DFT results

compound; functional; remark; result
indium monosulfide (010) [Pnnm] covered by lead telluride (111) [Fm-3m]; r²SCAN+rVV10; -; "work of separation 0.46 J/m²; shortest distance across 2.82 Å; interface dipole -1.83 eV"
gallium phosphide (110) [F-43m] covered by tin dioxide (110) [P42/mnm]; r²SCAN+rVV10; -; "work of separation 1.44 J/m²; shortest distance across 1.67 Å; interface dipole 1.03 eV"
holmium monotelluride (100) [Fm-3m] covered by ZrRu (110) [Pm-3m]; r²SCAN+rVV10; -; "work of separation 2.01 J/m²; shortest distance across 2.63 Å; contact potential 0.95 eV"
germanium dioxide (101) [P42/mnm] covered by Cr3C (010) [Pnma]; r²SCAN+rVV10; this method failed a lab check: work of separation; work of separation 5.07 J/m²